DFT (r2SCAN) run on Ag₂GaPd₃ (Cmmm) finished: R(450 nm) = 55 %, R(550 nm) = 55 %, R(633 nm) = 61 %, R(650 nm) = 63 %
DFT (r2SCAN) run on In₃Pt₂Sc₂Y (Amm2) finished: R(450 nm) = 50 %, R(550 nm) = 56 %, R(633 nm) = 60 %, R(650 nm) = 61 %
DFT (r2SCAN) run on YIr2Ga3 (Cmcm) finished: R(450 nm) = 40 %, R(550 nm) = 52 %, R(633 nm) = 55 %, R(650 nm) = 56 %
DFT (r2SCAN) run on BaGa₂Si₂ (Pnma) finished: R(450 nm) = 57 %, R(550 nm) = 56 %, R(633 nm) = 51 %, R(650 nm) = 50 %
DFT (r2SCAN) run on Cu₂NbSn₄Zr (P4mm) finished: R(450 nm) = 53 %, R(550 nm) = 57 %, R(633 nm) = 56 %, R(650 nm) = 56 %
DFT (r2SCAN) run on AgCa₃Ga₂ (P4/mmm) finished: R(450 nm) = 51 %, R(550 nm) = 66 %, R(633 nm) = 71 %, R(650 nm) = 72 %
DFT (r2SCAN) run on Al₂Pd₉Te (P4/mmm) finished: R(450 nm) = 61 %, R(550 nm) = 62 %, R(633 nm) = 63 %, R(650 nm) = 63 %
r2SCAN+rVV10 run on Ag₂Br₉CaRb₃ (P3̄m1) finished: R(450 nm) = 3 %, R(550 nm) = 13 %, R(633 nm) = 12 %, R(650 nm) = 10 %
DFT (r2SCAN) run on Y3Ir4P4 (Immm) finished: R(450 nm) = 42 %, R(550 nm) = 41 %, R(633 nm) = 43 %, R(650 nm) = 43 %
DFT (r2SCAN) run on Ga₄MgY₅ (P4/mmm) finished: R(450 nm) = 62 %, R(550 nm) = 61 %, R(633 nm) = 62 %, R(650 nm) = 61 %
DFT (r2SCAN) run on Ba2IrAgC (P4/mmm) finished: R(450 nm) = 42 %, R(550 nm) = 47 %, R(633 nm) = 52 %, R(650 nm) = 52 %
DFT (r2SCAN) run on Ho₂InNi₂ (P4/mbm) finished: R(450 nm) = 53 %, R(550 nm) = 56 %, R(633 nm) = 57 %, R(650 nm) = 57 %
DFT (r2SCAN) run on Ag₂Sc₈Zn (C2/m) finished: R(450 nm) = 46 %, R(550 nm) = 48 %, R(633 nm) = 52 %, R(650 nm) = 53 %
DFT (r2SCAN) run on NiPtRhTa (I4̄m2) finished: R(450 nm) = 57 %, R(550 nm) = 53 %, R(633 nm) = 50 %, R(650 nm) = 50 %
DFT (r2SCAN) run on Ti2Ru3Ga (P4/mmm) finished: R(450 nm) = 59 %, R(550 nm) = 56 %, R(633 nm) = 53 %, R(650 nm) = 53 %
DFT (r2SCAN) run on GeNiZn (I4/mmm) finished: R(450 nm) = 46 %, R(550 nm) = 54 %, R(633 nm) = 66 %, R(650 nm) = 64 %
DFT (r2SCAN) run on B₄Co₄MgSc (P4/mmm) finished: R(450 nm) = 48 %, R(550 nm) = 52 %, R(633 nm) = 53 %, R(650 nm) = 53 %
r2SCAN+rVV10 run on Sr2Au2Bi3 (C2/m) finished: R(450 nm) = 52 %, R(550 nm) = 55 %, R(633 nm) = 58 %, R(650 nm) = 58 %
DFT (r2SCAN) run on Ca2MgZn (P4/mmm) finished: R(450 nm) = 61 %, R(550 nm) = 58 %, R(633 nm) = 60 %, R(650 nm) = 61 %
DFT (r2SCAN) run on AlNiPtZn (F4̄3m) finished: R(450 nm) = 50 %, R(550 nm) = 42 %, R(633 nm) = 56 %, R(650 nm) = 57 %
DFT (r2SCAN) run on PdAu8Al6 (R-3) finished: R(450 nm) = 69 %, R(550 nm) = 70 %, R(633 nm) = 70 %, R(650 nm) = 69 %
DFT (r2SCAN) run on Au₄BaCa₂ (Immm) finished: R(450 nm) = 44 %, R(550 nm) = 54 %, R(633 nm) = 49 %, R(650 nm) = 50 %
DFT (r2SCAN) run on C₂Sc₃Te₂Zr (P3m1) finished: R(450 nm) = 35 %, R(550 nm) = 39 %, R(633 nm) = 41 %, R(650 nm) = 41 %
DFT (r2SCAN) run on Al₂₀ThV₂ (Fd3̄m) finished: R(450 nm) = 60 %, R(550 nm) = 69 %, R(633 nm) = 70 %, R(650 nm) = 72 %
DFT (r2SCAN) run on Al₂Hf₃Ir₂NiZn (Amm2) finished: R(450 nm) = 53 %, R(550 nm) = 49 %, R(633 nm) = 54 %, R(650 nm) = 54 %
DFT (r2SCAN) run on Pd6GaSn (P4/mmm) finished: R(450 nm) = 62 %, R(550 nm) = 67 %, R(633 nm) = 66 %, R(650 nm) = 65 %
DFT (r2SCAN) run on Mg2Pt3In (P-3m1) finished: R(450 nm) = 55 %, R(550 nm) = 54 %, R(633 nm) = 64 %, R(650 nm) = 65 %
DFT (r2SCAN) run on Al₂Ga₃Y₂ (Cmcm) finished: R(450 nm) = 61 %, R(550 nm) = 60 %, R(633 nm) = 61 %, R(650 nm) = 61 %
DFT (r2SCAN) run on HfTiRh2 (Fm-3m) finished: R(450 nm) = 37 %, R(550 nm) = 32 %, R(633 nm) = 39 %, R(650 nm) = 42 %
DFT (r2SCAN) run on La₂Mg₄PtRh (Amm2) finished: R(450 nm) = 55 %, R(550 nm) = 58 %, R(633 nm) = 55 %, R(650 nm) = 54 %
DFT (r2SCAN) run on NaO₆Pb₂Rh (R3) finished: R(450 nm) = 20 %, R(550 nm) = 26 %, R(633 nm) = 26 %, R(650 nm) = 25 %
DFT (r2SCAN) run on BaCu₃Ga (Imma) finished: R(450 nm) = 51 %, R(550 nm) = 56 %, R(633 nm) = 58 %, R(650 nm) = 59 %